According to r²SCAN, Ba3CaSn2Bi2 in Fmmm has a D(E) averaged from about 0.4 eV below to about 0.4 eV above E_F of 0.479 states/eV per atom and a largest normal-mode wavenumber at the simulation cell's Brillouin-zone center of 130.7 cm^-1. According to r²SCAN, BaCaP2As2 in P-1, triclinic has a volume per atom of 25 Å³ per atom. According to HSE06, MgInGa4S8 in F-43m, cubic has a lowest ω_opt(Γ) (< 0 if imaginary) of 68.94 cm^-1. At the PBEsol+D3(BJ) level, PbHgTe2 in Pmn21, orthorhombic (pressurized to 1 GPa) shows a calculated energy band gap of 0.0 eV.